First-principles data

Task: estimate the HISS result for a Si dangling bond (backed by two N and one O) near the interface of SiO2 on Si3N4 (0.7 Å into the amorphous Si3N4 from interface 2, total charge +1, reaction: Si-H → bare Si + H on a nearby anion) (remark: one path at one site in one model; the reactants have a lower arrangement; not checked against measurements).
Answer: energy of the initial state relative to the neutral passivated site alone and a hole at the valence edge of amorphous Si3N4 -0.34 eV